* Li2SbAs in P2_12_12_1: r2SCAN, of the electrons alone, at long wavelengths refractive index 3.560, birefringence 0.493
* SrPbTi2O6 in Pmc21: r2SCAN, of the electrons alone, at long wavelengths refractive index 2.435, birefringence 0.101 [experiment: Pb0.5Sr0.5TiO3 (alloy): refractive index 2.27 (film, at 532 nm)]
* lead bismuth mercury selenide (Pb2Bi2HgSe5) in R-3m: r2SCAN, of the electrons alone, at long wavelengths refractive index 3.902, birefringence 0.422
* scandium selenide (Sc2Se3) in R-3: PBEsol, of the electrons alone, at long wavelengths refractive index 3.217, birefringence 0.111